Formula & Space group & System & Functional & Result \\
\hline
orthorhombic Fe$_{3}$Pt$_{2}$PdNi$_{6}$ & Pmm2 & 5 GPa & GGA-PBEsol & volume 11.6 Å³ per atom \\
rhombohedral Rb$_{2}$InBiCl$_{6}$ & R3 & constrained to the K$_{2}$InBiCl$_{6}$ lattice & GGA-PBEsol & hole conductivity effective mass (directional harmonic mean) 0.243 m₀ \\